According to rSCAN, Zr$_{2}$C (P-3m1, No. 164) has a DOS within ~0.2 eV of E$_{F}$ of 0.615 states/eV per atom and a mean Fermi speed of 3.220 10⁵ m/s.
According to MN15-L, Cr2NbWN4 (P3m1) ((0001) plane strained biaxially by +1.6%) has a DOS within ~0.2 eV of E$_{F}$ of 0.371 states/eV per atom.
According to vdW-DF3-opt2, Hf$_{2}$TiSe$_{3}$Te$_{3}$ (Cm, No. 8) has a DOS within ~0.2 eV of E$_{F}$ of 0.268 states/eV per atom.
According to DFT (LDA), RuFeZn$_{4}$ (Pmmm, No. 47) has a DOS within ~0.2 eV of E$_{F}$ of 0.549 states/eV per atom, a spin polarization near the Fermi level of -27.66 %, a maximum local spin moment of 1.847 μB and an orbital part of the moment on the most strongly magnetic element of 0.074 μB.